{"compound": "4H-SiC", "space_group": "P63mc", "system": "interstitial Au, net spin 1 μB at charge 0 and 0 μB at charge -1, in a metastable form at charge 0", "method": "HISS", "remark": "one charge is never the lowest (negative U); such values missed their lab check", "vertical PL energy, conduction band electron captured by the defect at q = 0 [eV]": 0.67, "optical ionization energy (vertical) for electron detrapping from charge -1 [eV]": 1.68, "vertical emission energy for recombination of a valence band hole with the defect in charge state -1 [eV]": 2.00, "vertical valence-band-to-defect transition energy, initial charge 0 [eV]": 3.01}
{"compound": "monoclinic HfO2", "space_group": "P21/c", "system": "point defect Ru_i, total magnetization (μB): 0 for q = 0, 1 for q = -1, metastable minimum for q = 0", "method": "DD-r2SCAN", "remark": "a lower electronic state was found; one charge is never the lowest (negative U); such values missed their lab check", "vertical PL energy, conduction band electron captured by the defect at q = 0 [eV]": 0.11, "optical ionization energy (vertical) for electron detrapping from charge -1 [eV]": 3.32}
{"compound": "sapphire (Al2O3)", "system": "point defect Co_i, total magnetization (μB): 0 for q = +3, 1 for q = +2, metastable minimum for q = +2", "method": "DD-r2SCAN", "remark": "a lower electronic state was found; such values missed their lab check", "vertical PL energy, conduction band electron captured by the defect at q = +3 [eV]": 5.51, "optical ionization energy (vertical) for electron detrapping from charge +2 [eV]": 8.89, "vertical emission energy for recombination of a valence band hole with the defect in charge state +2 [eV]": 1.26, "vertical valence-band-to-defect transition energy, initial charge +3 [eV]": 4.64}
{"compound": "β-Si3N4", "system": "vanadium incorporated on the silicon sublattice, spin state with total moment 0 μB for defect charge +1 and 1 μB for defect charge 0", "method": "HSE06", "remark": "such energies were too low in their lab check", "vertical PL energy, conduction band electron captured by the defect at q = +1 [eV]": 3.91, "optical ionization energy (vertical) for electron detrapping from charge 0 [eV]": 5.33, "vertical emission energy for recombination of a valence band hole with the defect in charge state 0 [eV]": 0.44, "vertical valence-band-to-defect transition energy, initial charge +1 [eV]": 1.86}
{"compound": "GaN", "system": "point defect N_Ga, spin state with total moment 1 μB for defect charge +3 and 0 μB for defect charge +2", "method": "DD-r2SCAN", "remark": "such values missed their lab check", "vertical PL energy, conduction band electron captured by the defect at q = +3 [eV]": 2.36, "vertical valence-band-to-defect transition energy, initial charge +3 [eV]": 1.33}
{"compound": "beta-Ga2O3", "space_group": "C2/m", "system": "point defect Cu_Ga, Ga site in a shell of 6 O, mean radius 2.00 Å, charge states +1 and 0 with net moments of 3 μB and 2 μB respectively", "method": "DD-r2SCAN", "remark": "such values missed their lab check", "vertical PL energy, conduction band electron captured by the defect at q = +1 [eV]": 3.27}
{"compound": "zincblende Si0.5Ge0.5", "system": "point defect V_Ge, ordered alloy, total magnetic moment 1 μB for q = -1 and 2 μB for q = -2", "method": "HISS", "remark": "the same atoms are lower as another defect; the spin is unsure; a lower electronic state was found; such values missed their lab check", "vertical PL energy, conduction band electron captured by the defect at q = -1 [eV]": 0.10, "optical ionization energy (vertical) for electron detrapping from charge -2 [eV]": 0.54, "vertical emission energy for recombination of a valence band hole with the defect in charge state -2 [eV]": 0.81, "vertical valence-band-to-defect transition energy, initial charge -1 [eV]": 1.25}
{"compound": "Si", "system": "point defect Cl_Si, spin state with total moment 1 μB for defect charge +2 and 0 μB for defect charge +1", "method": "DD-r2SCAN", "remark": "the spin is unsure; may be a broken-symmetry spin state; such values missed their lab check", "vertical PL energy, conduction band electron captured by the defect at q = +2 [eV]": 0.99, "optical ionization energy (vertical) for electron detrapping from charge +1 [eV]": 1.14, "vertical valence-band-to-defect transition energy, initial charge +2 [eV]": 0.16}
{"compound": "monoclinic ZrO2", "space_group": "P21/c", "system": "Ru on Zr's site, net spin 0 μB at charge -2 and 1 μB at charge -3", "method": "HISS", "remark": "a lower electronic state was found; one charge is never the lowest (negative U); the host also self-traps holes; such values missed their lab check", "vertical emission energy for recombination of a valence band hole with the defect in charge state -3 [eV]": 3.24}
{"compound": "diamond-cubic Ge", "space_group": "Fd-3m", "system": "N on Ge's site next to Si on Ge's site, net spin 0 μB at charge +1 and 1 μB at charge 0", "method": "r2SCAN", "remark": "one charge would lose its carrier to a band; such energies were too low in their lab check", "vertical PL energy, conduction band electron captured by the defect at q = +1 [eV]": 0.38, "vertical valence-band-to-defect transition energy, initial charge +1 [eV]": 0.06}
{"compound": "alpha-quartz SiO2", "system": "H_i–O_i, total magnetization (μB): 1 for q = 0, 0 for q = -1, metastable minimum for q = -1", "method": "HISS", "remark": "such values missed their lab check", "vertical PL energy, conduction band electron captured by the defect at q = 0 [eV]": 2.40, "optical ionization energy (vertical) for electron detrapping from charge -1 [eV]": 7.39, "vertical emission energy for recombination of a valence band hole with the defect in charge state -1 [eV]": 1.59, "vertical valence-band-to-defect transition energy, initial charge 0 [eV]": 6.57}
{"compound": "AlN", "system": "point defect Cd_Al, spin state with total moment 1 μB for defect charge 0 and 0 μB for defect charge -1", "method": "HISS", "remark": "such values missed their lab check", "vertical PL energy, conduction band electron captured by the defect at q = 0 [eV]": 4.50, "optical ionization energy (vertical) for electron detrapping from charge -1 [eV]": 5.94, "vertical emission energy for recombination of a valence band hole with the defect in charge state -1 [eV]": 0.68, "vertical valence-band-to-defect transition energy, initial charge 0 [eV]": 2.12}
{"compound": "ordered Hf0.5Zr0.5O2", "space_group": "Pc", "system": "point defect Pt_Hf, spin state with total moment 1 μB for defect charge +1 and 0 μB for defect charge 0", "method": "HSE06", "remark": "the host also self-traps holes; such energies were too low in their lab check", "vertical emission energy for recombination of a valence band hole with the defect in charge state 0 [eV]": 0.11, "vertical valence-band-to-defect transition energy, initial charge +1 [eV]": 2.06}
{"compound": "ZnGaInO4", "space_group": "P2/m", "system": "H_i–O_i, ordered cation arrangement, net magnetization 1 μB (q = +2), 0 μB (q = +1), local-minimum rather than ground-state structure for q = +1", "method": "HISS", "remark": "the pair isn't bound at some charges; such values missed their lab check", "vertical PL energy, conduction band electron captured by the defect at q = +2 [eV]": 1.33, "vertical valence-band-to-defect transition energy, initial charge +2 [eV]": 2.71}